Computed values

Q: What does RPA@r2SCAN give for ScB3N4 (Amm2) (Ima2 order) (remark: doubtful: a label or description may not fit the structure that was computed)?
A: The relative energy E_rel (reference: P-43m ordering) is -237.8 meV atom⁻¹.